Computed values

With r2SCAN molecular dynamics, we obtain for the recoil ejection of N from the surface of pristine VN(100) (single trajectory, N bonded to 5 V atoms of the slab and 0.09 Å lower than the highest atom, given 8.088 eV of kinetic energy along the outward normal, 0.67 nm² supercell, T = 0 K) a backward pull on the N atom 5.2 fs into the trajectory of 2.92 eV/Å, a backward pull on the N atom 10.95 fs into the trajectory of 4.37 eV/Å, a backward pull on the N atom 16.74 fs into the trajectory of 4.20 eV/Å, a backward pull on the N atom 26.14 fs into the trajectory of 2.33 eV/Å, a backward pull on the N atom 39.63 fs into the trajectory of 0.86 eV/Å and a backward pull on the N atom 56.33 fs into the trajectory of 0.34 eV/Å.